DFT results

Q: What does DFT-r2SCAN give for trigonal KLaBe₂Si₂ (space group P3̄m1)?
A: The crystallographic density Dx is 3.11 g/cm^3, the E_hull (compound itself excluded from the hull) is 188 meV atom⁻¹, the cohesive energy Ec is 3.83 eV/atom and the DOS(EF) is 0.23 per eV per atom.

Task: estimate the DFT-r2SCAN result for Mn3Pd5CuPb (space group C2/m).
Answer: crystallographic density Dx 10.43 g/cm^3, E_hull (compound itself excluded from the hull) 39 meV atom⁻¹, cohesive energy Ec 4.07 eV/atom and DOS(EF) 0.24 per eV per atom

Task: estimate the DFT-PBEsol result for orthorhombic YCoAl (space group Pnma).
Answer: crystallographic density Dx 5.61 g/cm^3, E_hull (compound itself excluded from the hull) 18 meV atom⁻¹ and DOS(EF) 0.68 per eV per atom

Q: What does DFT-PBEsol give for Cs4PtSn9 (space group I4mm)?
A: The crystallographic density Dx is 4.96 g/cm^3 and the E_hull (compound itself excluded from the hull) is 22 meV atom⁻¹.

Task: estimate the DFT-r2SCAN result for hexagonal BaAc₂Al₂TiO₉ (space group P6₃/mmc).
Answer: crystallographic density Dx 7.63 g/cm^3, E_hull (compound itself excluded from the hull) 30 meV atom⁻¹ and cohesive energy Ec 6.61 eV/atom

Q: What does DFT-r2SCAN give for Sr3PbS4 (space group R-3m)?
A: The crystallographic density Dx is 4.53 g/cm^3, the E_hull (compound itself excluded from the hull) is 14 meV atom⁻¹ and the cohesive energy Ec is 4.50 eV/atom.

Task: estimate the DFT-r2SCAN result for tetragonal ThFe₄P₂ (space group P4₂/mnm).
Answer: crystallographic density Dx 8.47 g/cm^3, E_hull (compound itself excluded from the hull) 58 meV atom⁻¹, cohesive energy Ec 5.07 eV/atom and DOS(EF) 0.44 per eV per atom

Q: What does r²SCAN+U give for orthorhombic Mg₁₁Ni₂₄SnO₃₆ (space group Cmmm)?
A: The crystallographic density Dx is 5.83 g/cm^3 and the E_hull (compound itself excluded from the hull) is 58 meV atom⁻¹.